compound & space group & method & result \\
\hline
Al$_{2}$Si$_{2}$Sr$_{3}$ & #71 & r2SCAN & mass per unit volume 3.16 g cm⁻³; energy above the lowest-energy combination of other phases -42 meV atom⁻¹; cohesive energy (E$_{coh}$) 3.61 eV atom⁻¹; density of states at the Fermi level 0.27 per eV per atom \\
AsCo$_{2}$NNd & #63 & r2SCAN & mass per unit volume 8.28 g cm⁻³; energy above the lowest-energy combination of other phases -11 meV atom⁻¹; density of states at the Fermi level 0.52 per eV per atom \\